Simulation summary

* hydroxylated anatase TiO₂(001) surface (4.7 terminal OH/nm²), Ti atom (in Cl2Ti; bonded to 2 Cl, and to 2 O of the surface) of the adsorbed product of the step O-H* + O-TiCl3* → (O)2TiCl2* + HCl (earlier: TiCl4 binds at O-H and loses Cl as HCl), 0.78 nm⁻² coverage: r2SCAN ΔSCF on r2SCAN+rVV10 geometries (remark: its lab check passed, but had no case like this; the real surface's full reconstruction is left out; the product may have lower forms; less sure for a transition metal in a compound) binding energy offset of the titanium 2p3/2 photoemission peak from the substrate's own peak -0.37 eV, ΔBE_initial(Ti 2p3/2) vs. substrate peak -0.77 eV, relaxation contribution to the Ti 2p3/2 chemical shift with respect to the substrate peak 0.40 eV
* single Rh adatom at a B-type step on Rh(111) with 50% Ta in the edge row, at every other site: transition-state theory on PBEsol (remark: the same calculation in r2SCAN+rVV10 missed its lab check on barriers; the added element's arrangement is assumed) single-path rate of terrace migration by hopping at 25 °C 2.8e+08 s⁻¹, single-path rate of terrace migration by hopping at 100 °C 1.7e+09 s⁻¹, single-path rate of terrace migration by hopping at 250 °C 1.4e+10 s⁻¹, single-path rate of terrace migration by hopping at 400 °C 4.3e+10 s⁻¹